First-principles data

* two-atom system of uncharged Sc and W in free space, lowest electronic state found, head-on collision, by centre-of-mass energy: scalar-relativistic LDA (remark: not checked against measurements) distance of closest approach (at 300 eV) 0.836 Å, distance of closest approach (at 1000 eV) 0.615 Å, distance of closest approach (at 3000 eV) 0.4396 Å
* Ti(CH2)Cl3* dissociation to TiCl3* + CH2* on Si-terminated TiSi2 (C54) (111): RPBE//rev-vdW-DF2 activation barrier from the adsorbed reactant 0.17 eV
* regular gallium-oxygen bond near the interface of amorphous HfO2 on amorphous InGaZnO4, 1.4 Å into the amorphous InGaZnO4 from interface 1, total charge 0, reaction: among the atoms of Ga-O + HF, a step that breaks Ga-O, In-O, In-O, In-O, In-F, In-O, In-O, Zn-O, Zn-O, O-Hf, O-Hf and Hf-O and forms Ga-F, Ga-O, Ga-O, Ga-O, In-O, In-O, In-O, In-O, Zn-O, O-Hf, Hf-O, Hf-O and Hf-H: RPBE (remark: one path at one site in one model; a more direct path may be much lower; may include a change elsewhere in the stack; not checked against measurements) forward barrier 1.38 eV, reverse barrier 0.30 eV
* non-crystalline AlF3, reaction Al(hfac)2* + F* + Hhfac(g) → Al(hfac)3* + HF(g) at a top Al atom (originally bonded to 5 F), 1.39 nm² cell: HSE06-D3(BJ)//r2SCAN+rVV10 (remark: not checked against measurements; a state may be metastable; crowded by its periodic images; one site of one small amorphous model) reaction energy of the ligand's uptake 0.72 eV
* amorphous indium gallium zinc oxide with an atomic ratio of In:Ga:Zn = 3:1:2, In atom (with a share of the trapped electrons; neighbours O at 2.15, 2.15, 2.20 and 2.54 Å; nearest metal Ga at 2.84 Å; 1.81 Å from the defect) at an O vacancy (charge 0; the missing O was bonded to 2 In and 1 Ga; nearest metals Ga at 1.5 Å, In at 1.8 Å, In at 2.5 Å, Ga at 3.4 Å and Zn at 3.5 Å): DFT-r2SCAN (remark: such values missed their lab check, which had only other elements; a learned potential made the glass) quadrupole coupling C_Q of ¹¹⁵In -273 MHz, field-gradient asymmetry η 0.69
* otherwise H-passivated Si(110) surface, reaction Si2H5* → SiH* + SiH4(g) (elimination from an adsorbed fragment; the group's SiH3 leaves with one of its own H atoms) at two bonded surface atoms (Ge-Si2H5 and Ge-H), 1.25 nm² cell: ωB97M-V//r2SCAN+rVV10 (remark: not checked against measurements; no saddle was found) activation barrier 2.13 eV
* HF attack on a Ge(OH)3-SiH3 cluster representing SiGe with Ge–Si bond rupture in aqueous medium, 3 further explicit waters, etchant at 1 mol/L, associative path: ωB97M-V/SMD//B3LYP-D4 (remark: this method missed its lab check) Gibbs energy of the reactant complex relative to the separated reactants (25 °C) 25.5 kJ/mol, Gibbs energy of the first intermediate relative to the separated reactants (adduct, 25 °C) 43.8 kJ/mol, Gibbs energy of the second intermediate relative to the separated reactants (with the bond broken and a new group on the center, 25 °C) 170.5 kJ/mol, Gibbs energy of the product complex relative to the separated reactants (25 °C) -10.1 kJ/mol
* Si(100)-2×1:H, with a single H on every dimer atom, reaction Si(nPr)(OMe)3 → Si(nPr)(OMe)2* + OMe* (opening one of the surface's Si-Si bonds; Si(nPr)(OMe)3 = trimethoxy(propyl)silane), 1.18 nm² cell: HSE06-D3(BJ)//r2SCAN+rVV10 (remark: r2SCAN+rVV10 missed its lab check on barriers) activation barrier (from the adsorbed state) 1.72 eV, transition-state energy (relative to the separated reactants) 1.09 eV
* Ta substituting for one Ti atom at a depth of 4.2 Å in Al-terminated γ-TiAl(110), indices of the four-atom cell: BEEF-vdW on rescaled rev-vdW-DF2 geometries (remark: the same calculation in rev-vdW-DF2 missed its lab check on pure metals) substitution energy (Ta taken from solid Ta, Ti returned to solid Ti) 0.31 eV
* two-atom system of uncharged Li and Ba in free space, lowest electronic state found, relative to the separate atoms: scalar-relativistic PBE0 (remark: not checked against measurements) interaction energy (0.1 Å apart) 11097.1 eV, interaction energy (0.125 Å apart) 7682.1 eV, interaction energy (0.15 Å apart) 5622.2 eV, interaction energy (0.2 Å apart) 3318.8 eV, interaction energy (0.25 Å apart) 2093.1 eV, interaction energy (0.3 Å apart) 1388.7 eV
* amorphous In-Ga-Zn oxide (In:Ga:Zn = 4:2:3), O atom (bonded to 2 In and 2 Ga; 2.85 Å from the defect) at interstitial H (charge -1; as H on metal; nearest metals Zn at 1.6 Å, Zn at 2.0 Å, Ga at 2.5 Å, In at 3.2 Å and In at 3.2 Å): DFT-r2SCAN (remark: such values missed their lab check; a learned potential made the glass; usually not the lowest form at this charge) quadrupole coupling C_Q of ¹⁷O 3.29 MHz, field-gradient asymmetry η 0.57
* oxygen vacancy in amorphous gallium–zinc oxide (Ga:Zn atomic ratio 2:1), 168-atom sample no. 2, Fermi level at the conduction band minimum, against ½O2: DFT-r2SCAN (remark: a learned potential made the glass; not checked against measurements) formation energy at the most stable site (charge +2) 2.96 eV, formation energy at the most stable site (charge 0) 2.88 eV
* single N-for-O substitution in an amorphous oxide with cation composition In:Ga:Zn = 5:1:6, mean over sites: DD-PBE0 (remark: a learned potential made the glass; not checked against measurements, and a related check on crystals missed; a single hole may be bound too weakly) effective correlation energy U -0.02 eV
* N-decorated O vacancy near the interface of amorphous HfO2 on amorphous InGaZn4O7, 0.9 Å into the amorphous InGaZn4O7 from interface 2: TASK (remark: one site in one model; shallow levels aren't counted; includes a wider rearrangement of the stack) stable charge with the Fermi level at the VBM of amorphous InGaZn4O7 4 e, stable charge with the Fermi level at the CBM of amorphous InGaZn4O7 -1 e
* reaction Mo((CH3)3CN)2Cl2* + Al* → Mo((CH3)3CN)2Cl* + AlCl* on Mo(110): harmonic transition-state theory on r2SCAN+rVV10//rev-vdW-DF2 (remark: the same calculation in rev-vdW-DF2 missed its lab check on barriers; the barrier may be far too high, as the path may not begin at the reactant's lowest pose; an earlier saddle may be higher) log10 of the forward rate constant in s⁻¹ (200 °C, per site at unit coverages) 6.9, log10 of the forward rate constant in s⁻¹ (300 °C, per site at unit coverages) 7.9, log10 of the forward rate constant in s⁻¹ (400 °C, per site at unit coverages) 8.6, log10 of the backward rate constant in s⁻¹ (300 °C, per site at unit coverages) 8.3
* gas-phase DEA reaction ZrF3(OH) + e⁻ → ZrF2(OH) + F⁻: PBE0-D3(BJ)//ωB97X-D3(BJ) (remark: not checked against measurements) thermochemical threshold energy at 0 K 3.35 eV
* hydrogen interstitial defect in amorphous In-Ga-Zn oxide of metal composition In:Ga:Zn = 1:2:1, mean over sites: DFT-r2SCAN (remark: a learned potential made the glass; not checked against measurements; the RPA puts such levels lower in energy) transition level below conduction band (+1/-1, counting only the hydride at -1) -0.83 eV
* Co (#194), freestanding 1.19-nm-thick (0001)-oriented thin film, 6 atomic layers: r2SCAN on rescaled PBEsol geometries (remark: a lower magnetic state may have been missed) density of states at the Fermi level 0.438 states/(eV atom)
* amorphous Si2N2O with 1.7 NH2, 3.4 OH and 3.4 NH per nm², BCl3 adsorbed, 1.18 nm² cell, gas at 10 Pa: transition-state theory on optB88-vdW//r2SCAN+rVV10 (remark: not checked against measurements; includes a surface proton's move; one patch of a glass that a learned potential made; the slab has a lower form) log10 of the equilibrium fractional coverage by the intact molecule, ignoring reactions (250 °C) -0.1
* gaseous SnMe3(CH2tBu): PBE0-D3(BJ) dipole moment 0.22 D, HOMO energy -7.22 eV, computed HOMO-LUMO gap 6.86 eV, zero-point energy 674.9 kJ/mol, standard entropy at 298 K 519 J/(mol K), harmonic wavenumber of the strongest infrared band 778 cm-1
* amorphous indium gallium zinc oxide with an atomic ratio of In:Ga:Zn = 2:2:1, Ga atom (bonded to 4 O at 1.82 to 1.89 Å) (the lower in coupling of 2 such), defect-free, quenched sample 1: r2SCAN with semicore states (remark: such values missed their lab check; a learned potential made the glass) quadrupole coupling C_Q of ⁷¹Ga -22.8 MHz
* interstitial O at the (101)[010] symmetric tilt grain boundary in θ-CuAl2, one solute atom per 0.92 nm²: DFT-r2SCAN (remark: not checked against measurements; a lower structure of the clean boundary exists) Rice-Wang change in the work of separation per solute atom (negative if embrittling) (solute at its most stable site on either fracture surface) 0.44 eV, change in the work of separation per area (solute at its most stable site on either fracture surface) 0.08 J/m², free-surface segregation energy from an interstitial site in bulk CuAl2 (negative if bound) (solute at its most stable site on either fracture surface) -0.10 eV
* the reaction 2 Ni(CO)4(g) + SiH4(g) → Ni2Si(s) + 8 CO(g) + 2 H2(g): rev-vdW-DF2 (remark: this method missed its lab check, putting depositions too far uphill) electronic reaction energy 3.87 eV, reaction free energy with each gas at 1 bar (200 °C) -0.97 eV, reaction free energy with each gas at 1 bar (300 °C) -1.89 eV, reaction free energy with each gas at 1 bar (400 °C) -2.80 eV
* gas-phase reaction AsH2(CF3) → AsH + CHF3: CCSD(T)//PBE0-D3(BJ) (remark: not checked against measurements; the products need a change of spin) activation enthalpy at 298 K (one step) 249.9 kJ/mol
* bare W(110), reaction CH3S* → CH3* + S* at a full inhibitor layer of methanethiol (bound by MeSH → CH3S* + ½ H2; 8.1 per nm²), 1.48 nm² cell: transition-state theory on rev-vdW-DF2//r2SCAN+rVV10 (remark: r2SCAN+rVV10 missed its lab check on layers' densities and losses; a higher saddle may lie on the way; other bonds change too) Arrhenius activation energy of the forward reaction (250 °C) 0.79 eV, log10 of the rate constant of the forward reaction in s⁻¹ (250 °C) 5.5, log10 of the forward rate per site in s⁻¹, ignoring the reverse reaction (250 °C) 5.5
* interstitial H in non-crystalline In-Ga oxide of metal ratio In:Ga = 1:1, charge -1, as a hydroxyl whose O is bonded to In at 2.18 Å, In at 2.24 Å, Ga at 2.24 Å, with the next O 2.14 Å from H: DFT-r2SCAN (remark: a learned potential made the glass; this method's wavenumbers just missed their lab check) harmonic O-H stretch wavenumber 3587 cm-1, O-H bond length 0.976 Å, Bader charge of H 0.60 e
* polar orthorhombic (Pca21) ZrO2 with Ga on 3.12% of the cation sites and Ta on 3.12% of the cation sites, stress-free, one quasi-random Zr30GaTaO64 cell, uniform polarization reversal with oxygen crossing the cation planes, through Pbcm: r2SCAN+rVV10 mean travel of the anions relative to the cations 0.722 Å, effective charge of an anion over its travel -2.03 e
* yttrium-doped Al0.75Sc0.25N, hexagonal BN-like polymorph with planarity enforced, 12.5% cation-site doping, stress-free, one quasi-random Al30Sc12Y6N48 cell: r2SCAN+rVV10 mean Bader charge of Al 2.50 e, mean Bader charge of Y 1.95 e, mean Bader charge of Sc 1.88 e, mean Bader charge of N -2.28 e
* atomic Br adsorbed on hydroxylated α-Al2O3(0001), with 15.3 bridging OH per nm², coverage 0.73 per nm²: r2SCAN+rVV10 deformation energy of the surface 0.15 eV, interaction energy of the deformed adsorbate and surface -1.14 eV, nonlocal dispersion term of the adsorption energy -0.15 eV, zero-point energy change on adsorption 0.01 eV, highest harmonic wavenumber of the adsorbate 115 cm-1
* aqueous conversion of [Ti(C6H4O2)(OH)2(H2O)2] (distorted octahedral, singlet, ligand bound by 2 phenolic O) to [Ti(C6H4O2)(OH)2(H2O)] (trigonal bipyramidal, singlet, ligand bound by 2 phenolic O), balanced by liquid water; ligand, in any protonation state: catecholate: r2SCAN-D4/SMD//B3LYP-D4 with no outer waters (remark: not checked against measurements) standard Gibbs energy change at 25 °C 7.8 kJ/mol
* amorphous HfO2 film on amorphous SiO2, Si atom (bonded to 4 O at 1.59 to 1.63 Å; 3.3 Å from the defect's centre; 1.4 Å into the amorphous SiO2 from the interface) at Ti on Hf's site (charge -1; spin moment 1 μB; at the interface) in a stack: PBEsol ΔSCF on HSE06 geometries (remark: atoms' shifts narrowly missed their lab check; one small model of the interface; the mean of any spin-split line; includes a wider rearrangement of the stack; the frozen core made Si's shifts 12% too large in test molecules) core-level Si 2p binding-energy shift (relative to the same atom without the defect) -0.14 eV
* rutile SnO2 (#136), In_{Sn}-H_{i} complex, in its lowest form at each charge: DD-r2SCAN (remark: not checked against measurements) lowest principal value of the elastic dipole (positive if it expands the crystal) (charge 0) 5.2 eV, middle principal value of the elastic dipole (positive if it expands the crystal) (charge 0) 8.5 eV, highest principal value of the elastic dipole (positive if it expands the crystal) (charge 0) 11.6 eV